surface reaction CH2CHCHCHO* + O* ⟶ CH2CHCHCO* + OH* on the Ru(0001) slab / rev-vdW-DF2 / C-H bond length in the transition state (breaking bond) 1.52 Å / dTS(H-O), forming bond 1.31 Å / abs(ν_imag) at the TS, rigid slab 1519 cm⁻¹ / net charge on the adsorbate at the saddle point (Bader partitioning) -1.36 e / zero-point energy contribution to the forward activation barrier -0.14 eV